Calculated properties

Crystal	Case	Functional	Remark	Result
reaction Ru(dmbd)(CO)3* → Ru(CH3C(CH)C(CH2)CH3)(CO)3* + H* on Ru(0001) precovered with 7.5 O per nm²	1.59 nm² cell, dmbd: 2,3-dimethylbutadiene	harmonic transition-state theory on RPBE//rev-vdW-DF2	an adsorbed state may be short-lived; may be too fast, as any rise to the separated fragments isn't counted; the reactant is unbound in this method, so this means little	log10 of the forward rate constant in s⁻¹ at 200 °C 5.4; log10 of the forward rate constant in s⁻¹ at 300 °C 6.9; log10 of the forward rate constant in s⁻¹ at 400 °C 8.0
F on O's site in a stack of monoclinic HfO2(010) between TiN(001) electrodes	2.1 Å from the electrode's outer plane at interface 1, at a site bonded to 3 Hf + 1 Ti, 9.4×10¹³ per cm²	HSE06 hybrid DFT	one site in one model; includes another atom's leaving its site; includes a wider rearrangement of the stack; not checked against measurements	E^f at EF of the metal electrode, vs. F₂ and O₂ molecules -0.41 eV
cyclo[C(CH₂CH₃)CH₂CH₂CH₂CH] on Si-terminated IrSi(011) (axes b < a < c)	-	detailed balance with unit sticking on optB88-vdW//rev-vdW-DF2	the same calculation in rev-vdW-DF2 missed its lab check on binding energies	common logarithm of the desorption rate coefficient k_des in s⁻¹ at 200 °C 5.3; common logarithm of the desorption rate coefficient k_des in s⁻¹ at 300 °C 7.6; common logarithm of the desorption rate coefficient k_des in s⁻¹ at 400 °C 9.2
gaseous SiH3CH2SiH2Me	name: 1,3-disilabutane	ωB97X-D3(BJ)	-	zero-point energy correction 2.910 eV
cerium-doped tetragonal-phase ZrO₂ (P42/nmc), doping level 37.5% of cation sites	stress-free, Zr₂₀Ce₁₂O₆₄ SQS supercell, one configuration	r2SCAN meta-GGA	-	smallest pseudocubic lattice constant 5.224 angstrom; intermediate pseudocubic lattice parameter 5.238 angstrom; long-axis lattice parameter of the pseudocubic cell 5.325 angstrom
O at an interstitial site in amorphous In-Ga-Zn oxide (In:Ga:Zn = 1:1:2 at. ratio)	site average	HSE06 (relaxed in HSE06)	a learned potential made the glass; not checked against measurements, and a related check on crystals missed; the RPA puts such levels lower in energy	(0/2-) CTL below the CBM 1.06 eV
CH2NCH2 adsorbed on Si-terminated tetragonal WSi2(112)	-	r²SCAN+rVV10//rev-vdW-DF2	the same calculation in rev-vdW-DF2 missed its lab check	ΔE_form with CH₄, NH₃ and H₂ gases as the energy reference 1.62 eV
ZB indium arsenide	C(As), net charge -1 per defect, number density 1 x 10^20/cm^3, scattering by free charge carriers excluded	r²SCAN + T-matrix and Boltzmann transport	this method missed its lab check on dopants that give free carriers; the defect's scattering is probably a little low; the host's gap nearly or wholly closes in this functional	lattice thermal conductivity κL at 300 K for a boundary mean free path of 20 nm 2.81 W m⁻¹ K⁻¹; lattice thermal conductivity κL at 300 K for a boundary mean free path of 100 nm 5.86 W m⁻¹ K⁻¹; lattice thermal conductivity κL at 300 K for a boundary mean free path of 1000 nm 11.8 W m⁻¹ K⁻¹
freestanding (1̄11)-oriented monoclinic Hf₀.₅Zr₀.₅O₂ (P21/c) thin film with a thickness of 5 cation layers	alternating Hf and Zr planes, 4 O per surface per 44 Å² cell replaced by 2 F each	r²SCAN+rVV10	not checked against measurements	average bond length in cation layer 1 from the surface with the higher vacuum level 2.103 angstrom; average bond length in cation layer 2 from the surface with the higher vacuum level 2.135 angstrom; average bond length in cation layer 3 from the surface with the higher vacuum level 2.134 angstrom; average bond length in cation layer 4 from the surface with the higher vacuum level 2.132 angstrom; average bond length in cation layer 5 from the surface with the higher vacuum level 2.105 angstrom
InGaZnO₄ (amorphous, 6.9 surface OH per nm²)	surface O atom (bonded to Cl of the adsorbate; accepting an H bond from O; 1.5 Å above the adsorbate-free surface's top heavy atom) beside reacted ClF3 (split into ClF2O (with O from the slab, on In) and F (on In)), surface concentration Γ = 0.86 nm⁻²	r²SCAN on r²SCAN+rVV10 geometries	one small patch, and a learned potential made the glass; the surface is metastable, as it has a lower form; other products may be lower; less sure, as electrons probably drifted into a level that the hole pulls down	Bader charge of O with the core hole (hole charge included) -0.51 e
amorphous In-Ga-Zn-O (In:Ga:Zn = 1:2:1)	O atom (neighbours Ga at 1.92 Å (which has 5 O), In at 2.15 Å (4 O), In at 2.21 Å (5 O), In at 2.38 Å (6 O); 3.55 Å from the defect) at an O vacancy holding one H (charge 0; as H on metal; the missing O was bonded to 1 In and 2 Zn; nearest metals Zn at 1.8 Å, Zn at 1.8 Å, In at 2.6 Å, Ga at 3.3 Å and Ga at 3.7 Å)	r2SCAN meta-GGA	not checked against measurements; a learned potential made the glass; this form is never the stable one in HSE06	¹⁷O isotropic hfcc -65.0 MHz; principal value of A(¹⁷O) with the smallest magnitude -48.0 MHz; ¹⁷O hyperfine principal value (intermediate in magnitude) -48.0 MHz; principal value of A(¹⁷O) with the largest magnitude -98.0 MHz
amorphous oxide of In and Zn in the atomic ratio 1:3	O atom (bonded to 2 In and 2 Zn; 3.82 Å from the defect) at interstitial H (charge -1; as a hydroxyl; nearest metals Zn at 2.3 Å, Zn at 2.4 Å, In at 2.7 Å, Zn at 2.7 Å and Zn at 2.8 Å)	r2SCAN meta-GGA	such values missed their lab check; a learned potential made the glass; it may ionize in a larger cell; metals trap two of the electrons, and in HSE06 such forms are almost never as stable as charge +1; the sign means little, as η is near 1	oxygen-17 quadrupolar coupling C_Q -1.80 MHz; EFG asymmetry parameter η 0.91
gas-phase dissociative ionization e⁻ + HfCl4(NHMe2) → HfCl4⁺ + HNMe2 + 2 e⁻	-	r²SCAN-D4//ωB97X-D3(BJ)	not checked against measurements	thermochemical threshold Eth(0 K) 12.27 eV
formation of cyclo[C(CH₂CH₃)CH₂CH₂CHCH]* and H* from cyclo[C(CH₂CH₃)CH₂CH₂CH₂CH]* on the Mo(110) facet	-	r²SCAN+rVV10//rev-vdW-DF2	the same calculation in rev-vdW-DF2 missed its lab check	barrier height from the adsorbed reactant to the transition state 0.35 eV; apparent activation energy relative to the gas-phase reactant -1.62 eV
adsorbed B atom on F-precovered Rh(111), F precoverage 13.9 × 10¹⁴ cm⁻²	slab area 1.01 × 10⁻¹⁴ cm² per cell	rev-vdW-DF2	this method missed its lab check on clean surfaces	formation energy with BH₃(g) and H₂(g) as reference states 0.32 eV; adsorption energy relative to that on the clean surface (positive = destabilized) 1.61 eV
5-layer stack of WS2 in AbA BcB CbC BcB CbC stacking	sites labeled bottom to top, uppercase for anions and lowercase for cations	DFT-LDA	not checked against measurements	⟨φ⟩_2 − ⟨φ⟩_1 (layer averages of the electrostatic potential at the atoms, numbered from the lowest layer) -66.3 mV; ⟨φ⟩_3 − ⟨φ⟩_2 (layer averages of the electrostatic potential at the atoms, numbered from the lowest layer) -1.1 mV; ⟨φ⟩_4 − ⟨φ⟩_3 (layer averages of the electrostatic potential at the atoms, numbered from the lowest layer) 0.0 mV; ⟨φ⟩_5 − ⟨φ⟩_4 (layer averages of the electrostatic potential at the atoms, numbered from the lowest layer) -11.8 mV
polar orthorhombic (Pca21) ZrO₂ with Te on 6.25% of the cation sites	stress-free, one Zr₃₀Te₂O₆₄ SQS, monodomain, 1 = long axis, 3 = polarization direction with fluorite as the nonpolar reference	r2SCAN meta-GGA	not checked against measurements	elastic constant C11 335 GPa; elastic constant C22 361 GPa; elastic constant C33 357 GPa; elastic constant C23 120 GPa; elastic constant C13 101 GPa; elastic constant C12 132 GPa
native-oxide model for ruthenium consisting of a disordered RuO₂ layer on Ru(0001) with 3.8 OH per square nanometre	reaction O-H* + Ru(tmm)(CO)3 → O-Ru(CO)3(tmm·H)* (Ru(tmm)(CO)3 = tricarbonyl(trimethylenemethane)ruthenium) at a full inhibitor layer of (dimethylamino)trimethylsilane (bound by SiMe3(NMe2) + H* → SiC3H9* + C2H7N; 2.5 per nm²), 1.57 nm² slab cell, gas phase at 10 Pa	transition-state theory on r²SCAN+rVV10	not checked against measurements; a surface atom is drawn up, over an unknown barrier; from a constrained structure, not a true saddle; one patch of a glass that a learned potential made; the product can fall back, so it assumes a further step that takes 1 s; the true top may be higher; with estimated vibrations	log₁₀ of the net reaction rate per surface site (s⁻¹) at 150 °C, side reactions ignored -25.1; log₁₀ of the net reaction rate per surface site (s⁻¹) at 250 °C, side reactions ignored -23.0; log₁₀ of the net reaction rate per surface site (s⁻¹) at 350 °C, side reactions ignored -21.6
SiOₓ (amorphous, x = 1.5, cell formula Si₄₄O₆₆)	reaction Si-O + HF → Si-F + H-O of one molecule with one Si-O bond, bond with the minimum transition-state energy among those sampled	rev-vdW-DF2 on r²SCAN+rVV10 geometries	barely checked against measurements; the glass is a bond-switching model; probably about 0.2 eV too low, to judge by coupled cluster on molecules	barrier height from the molecule's lowest-energy configuration adjacent to the bond 0.71 eV
Si3Ge (P-4m2) with Sn on 6.25% of the Ge sites (7.5×10²⁰ cm⁻³)	ordered alloy, periodic array of neutral dopants, at the undoped r2SCAN lattice, no spin-orbit coupling	TASK on r²SCAN geometries	not checked against measurements	doping-induced valence band edge shift (aligned at the host cores) 0.027 eV; Bloch spectral weight of the VB edge 99 %; proportion of the VBM wavefunction residing on Sn 3.4 %; energy shift of the bottom of the conduction band on doping, with the cores of the host atoms lined up -0.011 eV; CBM spectral weight 99 %; Sn character of the CBM 3.1 %
a-SiO₂ with an OH site density of 4.1 sites/nm²	reaction Ru(tmm)(CO)3 → Ru(tmm)(CO)2* + CO (Ru(tmm)(CO)3 = tricarbonyl(trimethylenemethane)ruthenium) at a full inhibitor layer of 1,2,4-triazole (bound by triazole + OH* → C2H2N3* + H2O; 3.4 per nm²), less one molecule per cell,, 1.45 nm² slab cell, gas phase at 10 Pa	transition-state theory on ωB97M-V//r²SCAN+rVV10	not checked against measurements; one patch of a glass that a learned potential made; the slab has a lower form; with estimated vibrations	log₁₀ of the net reaction rate per surface site (s⁻¹) at 150 °C, side reactions ignored -15.0; log₁₀ of the net reaction rate per surface site (s⁻¹) at 250 °C, side reactions ignored -12.5; log₁₀ of the net reaction rate per surface site (s⁻¹) at 350 °C, side reactions ignored -10.7
amorphous HfO₂ at zero adsorbate coverage	etch step CF4(g) → CF3 (on 1 O) + F (on 1 Hf) (CF4 breaking its C-F bond), periodic surface cell, 1.19 nm² in area	HSE06-D3(BJ)//r²SCAN+rVV10	not checked against measurements; one patch of a glass that a learned potential made	adsorption energy of the unreacted molecule (negative = exothermic) -0.34 eV; ΔE_rxn (separated reactants → product) -2.02 eV
Cu(111) (clean surface)	full inhibitor layer of trimethylamine (bound by NMe3 → C3H8N* + ½ H2), 1.48 nm² supercell, coverage of 2.7 molecules/nm²	rev-vdW-DF2//r²SCAN+rVV10	r2SCAN+rVV10 missed its lab check on layers' densities and losses; the full layer is unfavourable at 200 °C and 100 Pa; this layer may not form	mean reaction energy per molecule 0.33 eV; reaction energy for reinstating the most weakly bound molecule in the layer 0.52 eV
β-Ga2O3 (C2/m) with In on 2.5% of the Ga sites (9.5×10²⁰ cm⁻³)	periodic array of neutral dopants, site beside 6 O, at the undoped r2SCAN lattice, no spin-orbit coupling	HSE06 on r²SCAN geometries	this method missed its lab check	theoretical ΔEg on doping (host-like band edges) 0.015 eV